{"compound": "α-cristobalite SiO2(101) with 4.9 F per nm²", "system": "ligand transfer F* + Si(CH3)4 → CH3* + SiF(CH3)3, which hands CH3 to a top Si atom (originally bonded to 3 O and 1 F), 1.63 nm² cell", "method": "RPBE//r2SCAN+rVV10", "remark": "not checked against measurements", "binding energy of the reactant on the surface before reaction (negative if bound) [eV]": 0.23, "reaction energy at infinite separation of both reactants and products [eV]": -0.23, "reaction energy from the separated reactants to the adsorbed products, before desorption [eV]": -0.02, "desorption energy of the gaseous reaction product [eV]": -0.21}
{"compound": "Cl-covered Si(001)-2×1 with rebonded SB steps", "system": "reaction PH3(g) + Cl* → PH2* + HCl(g) (exchange with a surface group; the two bonds swap partners) at a surface Si atom that is rebonded to a step, 4.73 nm² cell", "method": "ωB97M-V//r2SCAN+rVV10 with a CCSD(T) cluster correction", "remark": "not checked against measurements", "pre-reaction adsorption energy, negative when bound [eV]": -0.36, "E_rxn (separated products vs. separated reactants) [eV]": 0.42, "reaction energy from separated reactants to adsorbed products, before desorption [eV]": 0.54}
{"compound": "Cl-covered Si(001)-2×1", "system": "reaction SiH2(g) + Cl* → SiH2Cl* (insertion in a surface bond) at a surface Ge atom next to Ge, 2.36 nm² cell", "method": "rev-vdW-DF2//r2SCAN+rVV10", "remark": "not checked against measurements; a structure isn't fully relaxed", "pre-reaction adsorption energy, negative when bound [eV]": -1.79, "reaction energy from separated reactants to product [eV]": -3.03}
{"compound": "β-Si3N4(0001) with 6.0 NH2 and 6.0 NH per nm²", "system": "etch step (*N)2(*NH)SiF + NH3(g) → (*N)2SiF(NH2)···*NH2 (NH3 adding across the Si-N back bond (to *NH)), 1.50 nm² cell", "method": "HSE06-D3(BJ)//r2SCAN+rVV10", "remark": "not checked against measurements", "initial-state adsorption energy E_ad (negative for binding) [eV]": -0.33, "product energy relative to the separated reactants [eV]": 1.35}
{"compound": "Ge(100)-(2×1), with one H on each dimer atom", "system": "etch step (*Ge)2(*GeH)GeH + NH3(g) → (*Ge)2GeH(NH2) + *GeH2 (NH3 breaking the Ge-Ge dimer bond), 1.28 nm² cell", "method": "HSE06-D3(BJ)//r2SCAN+rVV10", "remark": "not checked against measurements", "initial-state adsorption energy E_ad (negative for binding) [eV]": -0.21, "product energy relative to the separated reactants [eV]": 0.34, "relative energy of the product at the best site found (separated reactants as zero) [eV]": 0.30}
{"compound": "GaN(11-20) clean surface", "system": "reaction In(CH3)3(g) → In(CH3)2* + CH3* (dissociative adsorption; In(CH3)2 goes to the N atom and CH3 to the Ga atom) at two bonded surface atoms (bare Ga and bare N), 1.14 nm² surface cell", "method": "ωB97M-V//r2SCAN+rVV10", "remark": "not checked against measurements", "pre-reaction adsorption energy, negative when bound [eV]": -1.98, "reaction energy from separated reactants to product [eV]": -2.21}
{"compound": "fluorinated alpha-Al2O3(0001), 15.3 F/nm²", "system": "ligand transfer F* + Al(CH3)3 → CH3* + AlF(CH3)2, which hands CH3 to a top Al atom (originally bonded to 3 O and 3 F), 1.37 nm² surface cell", "method": "r2SCAN+rVV10", "remark": "not checked against measurements", "binding energy of the reactant on the surface before reaction (negative if bound) [eV]": -0.40, "energy of the separated products relative to the separated reactants, in the most stable surface configuration found [eV]": 0.85}